Simulation summary

Within r²SCAN, the (010) facet of Ni5GaAl2 (Cmmm, no. 65) (spin-restricted) is found to have a surface energy of 2.1 J/m². The (001) surface of NaSbBr4 (P2/c) was studied in r2SCAN+rVV10, where its surface energy equals 0.2 J/m². The (11-2) facet of Nd5Co2O12 (C2/m, no. 12) was studied in r²SCAN, where its surface energy equals 0.8 J/m². The (001) facet of TiCuAl (Amm2, no. 38) was studied in r²SCAN, where its surface energy equals 2.0 J/m².